Calculated properties

The recoil ejection of N from the surface of initially clean Cu(111) surface with N at a coverage of 13.7 × 10¹⁴ cm⁻² (kick along the outward normal to the N atom, which has 4 N-Cu bonds to the surface and is outermost, 0.66 nm² cell at 0 K, one trajectory after a recoil of 6.271 eV) was studied in r2SCAN molecular dynamics (remark: may be off, as the trajectory didn't conserve energy well), where its force pulling the N back (at 5.93 fs) equals 3.19 eV/Å, its force pulling the N back (at 12.76 fs) equals 3.75 eV/Å, its force pulling the N back (at 20.07 fs) equals 3.10 eV/Å, its force pulling the N back (at 32.52 fs) equals 1.10 eV/Å, its force pulling the N back (at 48.82 fs) equals 0.45 eV/Å and its force pulling the N back (at 71.28 fs) equals 0.12 eV/Å.